Computed values

LiNbCu4 (F-43m) by PBEsol -> VRH Poisson's ratio 0.307, longitudinal wave velocity of the polycrystalline aggregate 5.426 km/s, transverse sound velocity vt of the polycrystalline aggregate 2.862 km/s, Debye temperature (elastic) 406.1 K
Ag4 Mg1 Sn1 (F-43m) by HSE06 -> VRH Poisson's ratio 0.302, longitudinal wave velocity of the polycrystalline aggregate 3.839 km/s, transverse sound velocity vt of the polycrystalline aggregate 2.046 km/s, Debye temperature (elastic) 251.2 K
Mg1 Pd1 Pt1 Si1 (Pmmm) by PBEsol -> VRH Poisson's ratio 0.378, longitudinal wave velocity of the polycrystalline aggregate 4.667 km/s, transverse sound velocity vt of the polycrystalline aggregate 2.066 km/s, Debye temperature (elastic) 285.9 K
Pd1 W3 (Pm-3n) by PBEsol -> VRH Poisson's ratio 0.344, longitudinal wave velocity of the polycrystalline aggregate 4.966 km/s, transverse sound velocity vt of the polycrystalline aggregate 2.421 km/s, Debye temperature (elastic) 325.7 K
W2MnCo3Ga2 (I4mm) by PBEsol -> VRH Poisson's ratio 0.305, longitudinal wave velocity of the polycrystalline aggregate 5.471 km/s, transverse sound velocity vt of the polycrystalline aggregate 2.900 km/s, Debye temperature (elastic) 418.8 K
Hf1 K2 Nb1 O6 (Fm-3m) by r²SCAN -> VRH Poisson's ratio 0.256, longitudinal wave velocity of the polycrystalline aggregate 7.497 km/s, transverse sound velocity vt of the polycrystalline aggregate 4.293 km/s, Debye temperature (elastic) 597.3 K
Ca1 Ga1 Sr1 Zn1 (F-43m) by HSE06 -> VRH Poisson's ratio 0.231, longitudinal wave velocity of the polycrystalline aggregate 3.906 km/s, transverse sound velocity vt of the polycrystalline aggregate 2.311 km/s, Debye temperature (elastic) 252.4 K
Pd1 Si1 Zr1 (F-43m) by PBEsol -> VRH Poisson's ratio 0.321, longitudinal wave velocity of the polycrystalline aggregate 5.877 km/s, transverse sound velocity vt of the polycrystalline aggregate 3.018 km/s, Debye temperature (elastic) 381.8 K
Cd1 Hg1 Ni1 Rh1 (F-43m) by HISS -> VRH Poisson's ratio 0.333, longitudinal wave velocity of the polycrystalline aggregate 4.201 km/s, transverse sound velocity vt of the polycrystalline aggregate 2.100 km/s, Debye temperature (elastic) 280.6 K
Hf1 N1 Zr3 (Pm-3m) by PBEsol -> VRH Poisson's ratio 0.270, longitudinal wave velocity of the polycrystalline aggregate 5.473 km/s, transverse sound velocity vt of the polycrystalline aggregate 3.073 km/s, Debye temperature (elastic) 386.8 K
Hf1 O1 Zr2 (Cmmm) by PBEsol -> VRH Poisson's ratio 0.263, longitudinal wave velocity of the polycrystalline aggregate 5.168 km/s, transverse sound velocity vt of the polycrystalline aggregate 2.930 km/s, Debye temperature (elastic) 377.1 K
Lu2RuP (Amm2) by PBEsol -> VRH Poisson's ratio 0.304, longitudinal wave velocity of the polycrystalline aggregate 4.158 km/s, transverse sound velocity vt of the polycrystalline aggregate 2.205 km/s, Debye temperature (elastic) 275.5 K